First-principles data

DFT (LDA) predicts that Ni2InSn (space group P63/mmc) has an enthalpy of formation of -0.22 eV atom⁻¹. SCAN predicts that Ag2AuTeSe3Br (space group Cm) (remark: doubtful: it includes the strain energy of another functional's geometry) has an enthalpy of formation of -0.12 eV atom⁻¹. DFT-PBEsol gives ordered In0.6Ga0.4P0.4Sb0.6 (space group R3m) an enthalpy of formation of -0.07 eV atom⁻¹. PET-MAD-S 1.6 (machine-learned potential) predicts that In6AlAs6Sb (space group R3m) has an enthalpy of formation of -0.36 eV atom⁻¹. OFR2 predicts that Hf3Ni (space group P4/mmm) has an enthalpy of formation of -0.21 eV atom⁻¹. DFT (r2SCAN) gives TeSnO4 (space group P213) an enthalpy of formation of -0.97 eV atom⁻¹. WC predicts that CsF3 (space group R-3m) has an enthalpy of formation of -1.48 eV atom⁻¹. DFT (r2SCAN) predicts that Mg4RhCu (space group P4/mmm) has an enthalpy of formation of -0.24 eV atom⁻¹. DFT (LDA) gives AuZn2AlTe4 (space group I-42m) (remark: doubtful: it includes the strain energy of another functional's geometry) an enthalpy of formation of -0.30 eV atom⁻¹. DFT (r2SCAN) predicts that RbLiTeO4 (space group I-4) has an enthalpy of formation of -1.56 eV atom⁻¹. DFT (r2SCAN) gives PbAg2Se2 (space group I4/mmm) an enthalpy of formation of -0.26 eV atom⁻¹. vdW-DF-cx gives Pb3SiGe4 (space group Amm2) an enthalpy of formation of 0.32 eV atom⁻¹. DFT (LDA) predicts that TiNb2N (space group P4/nmm) has an enthalpy of formation of -0.99 eV atom⁻¹. DFT (LDA) gives ZrIrGe (space group P-62m) (remark: doubtful: it includes the strain energy of another functional's geometry) an enthalpy of formation of -0.93 eV atom⁻¹. hybrid DFT (HSE06) gives ordered ZnSn0.5Si0.5SbP (space group P1) an enthalpy of formation of -0.17 eV atom⁻¹. optB88-vdW predicts that Hf3Zr3AuSn (space group R3) (remark: doubtful: it includes the strain energy of another functional's geometry) has an enthalpy of formation of -0.30 eV atom⁻¹.